{"compound": "orthorhombic FeGa", "space_group": "Cmcm", "method": "r²SCAN+rVV10", "remark": "not the ground state", "net magnetic moment μ [μB/atom]": 1.16}
{"compound": "monoclinic Ba3Sr3P3ICl2", "space_group": "Cm", "system": "-3.6% biaxial strain in the (001) plane, other dimensions held", "method": "DFT-r2SCAN", "remark": "without LO-TO splitting", "highest phonon wavenumber at q = 0 (without LO–TO splitting) [cm^-1]": 271}
{"compound": "orthorhombic Rh4GaAlSn2", "space_group": "Pmmm", "method": "DFT-PBEsol", "remark": "without LO-TO splitting", "highest phonon wavenumber at q = 0 (without LO–TO splitting) [cm^-1]": 278}
{"compound": "tetragonal FrCsAt2", "space_group": "P4/mmm", "method": "DFT-PBEsol", "average volume per atom [Å³/atom]": 50.1}